Task: estimate the LDA result for IrCo3Ge4 in Pm, monoclinic (remark: doubtful: it includes the strain energy of another functional's geometry).
Answer: enthalpy of mixing ΔH_mix from the Pnma end members CoGe and IrGe 2.078 meV atom⁻¹